Calculated properties

| Formula | System | Functional | Remark | Total cross section for ionization by electron impact at 50 eV [Å²] | Total cross section for ionization by electron impact at 70 eV [Å²] | Total cross section for ionization by electron impact at 100 eV [Å²] | Total cross section for ionization by electron impact at 200 eV [Å²] | Total cross section for ionization by electron impact at 500 eV [Å²] | Total cross section for ionization by electron impact at 1000 eV [Å²] |
|---|---|---|---|---|---|---|---|---|---|
| gaseous W(NtBu)(NMe2)2 | name: (tert-butylimido)bis(dimethylamido)tungsten | binary-encounter-Bethe (BEB) theory on G0W0 levels//ωB97X-D3(BJ) | not checked against measurements | 37.6 | 39.1 | 37.6 | 29.4 | 17.1 | 10.3 |
| gaseous InMe(dmae) | name: (2-dimethylaminoethoxo)(methyl)indium | binary-encounter-Bethe (BEB) theory on G0W0 levels//ωB97X-D3(BJ) | not checked against measurements | 22.4 | 23.8 | 23.3 | 18.8 | 11.3 | 6.91 |
| gaseous Fe(CO)3(thf) | name: tricarbonyl(tetrahydrofuran)iron | binary-encounter-Bethe (BEB) theory on G0W0 levels//ωB97X-D3(BJ) | not checked against measurements | 23.4 | 25.8 | 26.1 | 22.2 | 13.9 | 8.64 |
| gaseous GeMe2(NH2) | name: amidodimethylgermanium | binary-encounter-Bethe (BEB) theory on G0W0 levels//ωB97X-D3(BJ) | not checked against measurements | 13.0 | 13.4 | 12.8 | 9.81 | 5.62 | 3.37 |
| gaseous Co(CO)(NO) | name: carbonyl(nitrosyl)cobalt | binary-encounter-Bethe (BEB) theory on G0W0 levels//ωB97X-D3(BJ) | not checked against measurements; spin-contaminated | 9.15 | 10.2 | 10.6 | 9.51 | 6.29 | 4.03 |
| gaseous AlMe(iPr) | name: isopropyl(methyl)aluminium | binary-encounter-Bethe (BEB) theory on G0W0 levels//ωB97X-D3(BJ) | not checked against measurements | 15.9 | 16.3 | 15.4 | 11.7 | 6.67 | 3.99 |
| gaseous In(OH2) | name: aquaindium | binary-encounter-Bethe (BEB) theory on G0W0 levels//ωB97X-D3(BJ) | not checked against measurements | 8.46 | 8.47 | 8.03 | 6.39 | 3.89 | 2.41 |
| gaseous La(NMe2)2(OH) | name: bis(dimethylamido)(hydroxo)lanthanum | binary-encounter-Bethe (BEB) theory on Hartree-Fock orbitals with an ωB97M-V threshold | not checked against measurements | 21.7 | 23.1 | 22.7 | 18.1 | 10.7 | 6.48 |
| gaseous RhCp2 | name: bis(cyclopentadienyl)rhodium | binary-encounter-Bethe (BEB) theory on G0W0 levels//ωB97X-D3(BJ) | not checked against measurements | 31.6 | 32.9 | 31.7 | 25.0 | 14.6 | 8.87 |
| gaseous Si(NHSiMe3) | name: (trimethylsilylamido)silicon | binary-encounter-Bethe (BEB) theory on G0W0 levels//ωB97X-D3(BJ) | not checked against measurements | 19.0 | 19.4 | 18.4 | 14.0 | 7.97 | 4.76 |
| gaseous AlH(OtBu) | name: (tert-butoxo)hydridoaluminium | binary-encounter-Bethe (BEB) theory on G0W0 levels//ωB97X-D3(BJ) | not checked against measurements | 16.2 | 17.0 | 16.4 | 12.9 | 7.47 | 4.51 |
| gaseous MnCp(CO)2(N2) | name: dicarbonyl(cyclopentadienyl)(dinitrogen)manganese | binary-encounter-Bethe (BEB) theory on Hartree-Fock orbitals with an ωB97M-V threshold | not checked against measurements | 18.8 | 20.9 | 21.2 | 18.0 | 11.2 | 6.97 |
| gaseous SiHMe(OEt) | name: ethoxohydrido(methyl)silicon | binary-encounter-Bethe (BEB) theory on G0W0 levels//ωB97X-D3(BJ) | not checked against measurements | 13.8 | 14.6 | 14.1 | 11.1 | 6.47 | 3.91 |
| gaseous Mo(NCMe)2 | name: bis(acetonitrile)molybdenum | binary-encounter-Bethe (BEB) theory on G0W0 levels//ωB97X-D3(BJ) | not checked against measurements | 19.4 | 20.4 | 19.8 | 15.7 | 9.23 | 5.60 |
| gaseous In(C5Me5)Me2 | name: dimethyl(pentamethylcyclopentadienyl)indium | binary-encounter-Bethe (BEB) theory on G0W0 levels//ωB97X-D3(BJ) | not checked against measurements | 37.7 | 39.4 | 38.0 | 29.8 | 17.4 | 10.6 |
| gaseous Rh(PH3) | name: (phosphine)rhodium | binary-encounter-Bethe (BEB) theory on G0W0 levels//ωB97X-D3(BJ) | not checked against measurements | 13.7 | 13.9 | 13.2 | 10.3 | 5.96 | 3.60 |